Within ωB97M-V/C-PCM//B3LYP-D4, the aqueous cleavage of the B-O bond of B(OH)2-OSi(OH)3 (a cluster model of borosilicate glass) by HF2⁻ (3 further explicit waters, etchant at 1 mol/L, an alternative to the lowest path found, associative path) (remark: this method missed its lab check) is found to have a Gibbs free energy of activation ΔG‡ at 25 °C for the greatest climb from the reactants or any previously reached minimum of 43.4 kJ mol⁻¹. CH3C(CH2)(CH3)N* → CH3C(CH3)N* + CH2* on Mo(321) was studied in rev-vdW-DF2, where its d(C–C) at the saddle point for the bond being cleaved equals 2.11 Å, its magnitude of the TS imaginary frequency with the slab atoms held fixed equals 311 cm⁻¹, its Bader charge on the adsorbate in the transition state (net) equals -1.43 e and its zero-point vibrational energy correction to the forward reaction barrier equals -0.09 eV. gaseous Cu(NH2)(acac)⁻ (singlet, anion of: (acetylacetonato)(amido)copper) was studied in ωB97X-D3(BJ), where its ZPE equals 3.691 eV. the [Fe(C3H2O4)(H2O)4]⁺/⁰ couple in water (ligand, in any protonation state: malonate) was studied in ωB97M-V/C-PCM//B3LYP-D4 with no outer waters and a literature proton hydration energy (remark: the same calculation in ωB97M-V/SMD missed its lab check), where its standard half-cell reduction potential versus SHE equals 1.19 V.